Al (Fm-3m), cleavage through a sheet of Pd on Al sites in the (111) plane, 3.63 Pd per nm² or 1 per 4 primitive cells of the plane, neutral cell, cut between atomic planes 2.30 Å apart
functional: PBEsol on rescaled r2SCAN geometries
remark: the same calculation in r2SCAN missed its lab check
relaxed ΔW_sep per Pd atom (bulk-to-surface E_seg, negative if embrittling): 0.00 eV
change in relaxed work of separation ΔW_sep/W_sep,0 relative to the pure crystal: 0.0 %